{"formula": "B19 MoRh(001)", "sg": "Pmma, orthorhombic", "case": "4.8 Å film", "xc": "HISS", "remark": "doubtful: it includes the strain energy of another functional's geometry", "E_surf [J/m²]": 2.59}
{"formula": "Mg2PdO4", "sg": "Imma", "xc": "HSE", "theoretical maximum bandgap in the neighbourhood of the Fermi energy [eV]": 2.434, "theoretical gap between the highest occupied and lowest unoccupied levels [eV]": 2.434}
{"formula": "BeZn₂SeTe₂", "sg": "P3m1, trigonal", "xc": "HSE", "theoretical Eg^dir [eV]": 1.815, "hole effective mass (harmonic mean over directions) [m_e]": 0.283}
{"formula": "Ag2Zn3Ga2", "sg": "C2/m", "case": "(100) surface, 8.6 Å film", "xc": "r²SCAN", "E_surf [J/m²]": 0.94}
{"formula": "Co₄Ni₂Pt₃Cu", "sg": "Cm, monoclinic", "xc": "GGA-PBEsol", "theoretical density [g/cm^3]": 13.78, "mean nearest-neighbour (NN) spacing [Å]": 2.472, "a [Å]": 15.72, "unit-cell parameter b [Å]": 2.630, "lattice parameter c [Å]": 6.022, "conventional unit cell angle β [deg]": 104.0}
{"formula": "Ba₂SiO₂S₂(010)", "sg": "P2₁/m, monoclinic", "case": "15.1 Å film", "xc": "r²SCAN", "CBM depth below vacuum [eV]": 1.95}
{"formula": "NaO (disodium peroxide)", "sg": "Cmce, orthorhombic", "case": "neutral interstitial fluorine, 32-atom cell", "xc": "MS-PBEl", "net spin magnetic moment per cell [μB]": 1, "maximum atom-resolved spin moment [μB]": 0.124}
{"formula": "PtCu₂(110)", "sg": "I4₁/amd, tetragonal", "case": "7.8 Å film", "xc": "MEAM (force field)", "E_surf [J/m²]": 1.74}
{"formula": "HfZr2CoNi2Al3", "sg": "Amm2", "xc": "SevenNet-0 (machine-learned potential)", "remark": "doubtful: it relaxed to a cell whose proportions differ from the given one's by over 8%", "shear modulus (VRH average) [GPa]": 14.28, "Young's modulus E in the Hill approximation [GPa]": 41.21, "highest phonon frequency at q = 0 for the cell used in the calculation [1/cm]": 307.4, "alloy formation enthalpy from the P6̄2m parent compounds Zr₃CoNi₂Al₃ and Hf₃CoNi₂Al₃ [meV/atom]": -1.459, "Poisson's ratio from the Hill-averaged bulk and shear moduli": 0.443, "speed of sound (longitudinal, polycrystalline) [km/s]": 4.395}
{"formula": "Ta₂PtAl₃", "sg": "R3̄m, rhombohedral", "case": "neutral platinum vacancy, 24-atom cell, from the pure elements", "xc": "GGA-PBEsol", "E_form [eV]": 3.22}
{"formula": "TiAu₄", "sg": "I4/m, tetragonal", "case": "aluminum replacing gold, 25% Al", "xc": "LAK", "remark": "doubtful: the average over energy may be far from the value at the Fermi level itself, and can even change the other way", "near-Fermi-level density of states (DOS, window half-width ≈ 0.4 eV) [states/eV per atom]": 0.523}
{"formula": "SmOF", "sg": "Pnma", "case": "(010) surface, 3.7 Å film", "xc": "r²SCAN", "CBM depth below vacuum [eV]": 4.65}
{"formula": "Rb₂NaTlF₆", "sg": "Fm3̄m, cubic", "case": "indium replacing thallium, 1 in 4", "xc": "HSE12s", "theoretical maximum bandgap in the neighbourhood of the Fermi energy [eV]": 6.434, "theoretical gap between the highest occupied and lowest unoccupied levels [eV]": 6.434}
{"formula": "Sr2MgBi2", "sg": "Cmc21", "xc": "r²SCAN", "hole effective mass (harmonic mean over directions) [m_e]": 0.221}
{"formula": "ScHfTaO₆", "sg": "P4₂nm, tetragonal", "xc": "GGA-PBEsol", "formation energy from the elements [eV atom⁻¹]": -3.33}
{"formula": "ScSe₂", "case": "(001)-oriented film, about 10 Å thick, with Te for the outermost Se", "xc": "LDA", "VBM depth below vacuum [eV]": 4.48}
{"formula": "Mg₃La₄Ag", "sg": "P4/mmm, tetragonal", "xc": "GGA-PBEsol", "near-Fermi-level density of states (DOS, window half-width ≈ 0.4 eV) [states/eV per atom]": 1.021}
{"formula": "TaWC", "sg": "P3̄m1, trigonal", "case": "neutral tantalum vacancy (site 1 of 2), 48-atom cell, from the pure elements", "xc": "GGA-PBEsol", "E_form [eV]": 4.71}
{"formula": "TiNb₂Sn", "sg": "F4̄3m, cubic", "xc": "MACE-MPA-0 (machine-learned potential)", "lowest optical-branch frequency at the BZ center (negative for an imaginary mode) [1/cm]": 143.8}
{"formula": "TaPd₂", "sg": "Immm, orthorhombic", "case": "platinum replacing palladium, 1 in 18", "xc": "optPBE-vdW", "remark": "doubtful: it includes the strain energy of another functional's geometry", "ΔE_sub [eV]": -0.54}
{"formula": "K4ThO4", "sg": "C2/m", "case": "(010) surface, 7.5 Å film", "xc": "HSE", "theoretical Eg^dir [eV]": 2.253}
{"formula": "Ba₂Au₅Ag₅", "sg": "Pmmm, orthorhombic", "case": "calcium replacing barium (next to 12 Ag and 6 Au), 1 in 4", "xc": "MS-PBEl", "remark": "doubtful: it includes the strain energy of another functional's geometry", "ΔE_sub [eV]": -0.04}
{"formula": "SrAuP(100)", "sg": "Immm, orthorhombic", "case": "4.3 Å film", "xc": "r²SCAN", "CBM depth below vacuum [eV]": 3.03}
{"formula": "ordered ScTiCu₄In₀.₅Ga₁.₅", "sg": "I4/mmm, tetragonal", "xc": "PET-OMat-S (machine-learned potential)", "shear modulus (VRH average) [GPa]": 20.35, "Young's modulus E in the Hill approximation [GPa]": 56.83, "highest phonon frequency at q = 0 for the cell used in the calculation [1/cm]": 266.1, "alloy formation enthalpy from the P4/mmm parent compounds ScTiCu₄In₂ and ScTiCu₄Ga₂ [meV/atom]": 11.45, "Poisson's ratio from the Hill-averaged bulk and shear moduli": 0.396, "speed of sound (longitudinal, polycrystalline) [km/s]": 4.144}
{"formula": "Ta5Al3", "sg": "Fmmm", "xc": "r²SCAN", "near-Fermi-level density of states (DOS, window half-width ≈ 0.4 eV) [states/eV per atom]": 0.469}
{"formula": "Ti₂Nb₅Mo", "sg": "I4/mmm, tetragonal", "xc": "r²SCAN", "a [Å]": 4.614, "lattice parameter c [Å]": 13.09}
{"formula": "PbO₂ (lead(IV) oxide)", "case": "(010)-oriented film, about 15 Å thick", "xc": "GGA-PBEsol", "VBM depth below vacuum [eV]": 7.32}
{"formula": "ordered Zr₂Si₀.₅Ge₀.₅AsTe₂", "sg": "I4̄2m, tetragonal", "xc": "LDA", "near-Fermi-level density of states (DOS, window half-width ≈ 0.4 eV) [states/eV per atom]": 0.357}
{"formula": "Fe₃S", "sg": "I4̄, tetragonal", "xc": "GGA-PBEsol", "near-Fermi-level density of states (DOS, window half-width ≈ 0.4 eV) [states/eV per atom]": 0.961, "spin polarization near the Fermi level [%]": -27.18, "maximum atom-resolved spin moment [μB]": 2.228}
{"formula": "CaCoGa₄", "sg": "Pmma, orthorhombic", "case": "neutral cobalt vacancy, 24-atom cell", "xc": "r²SCAN", "near-Fermi-level density of states (DOS, window half-width ≈ 0.4 eV) [states/eV per atom]": 0.297}
{"formula": "NbPtGe(112̄0)", "sg": "P6̄m2, hexagonal", "case": "8.6 Å film", "xc": "SevenNet-l3i5 (machine-learned potential)", "E_surf [J/m²]": 1.13}
{"formula": "W2Mo3S9Se", "sg": "Cm", "case": "sheet, 1 layer", "xc": "HSE06+D3(BJ)", "me* [m_e]": 0.36}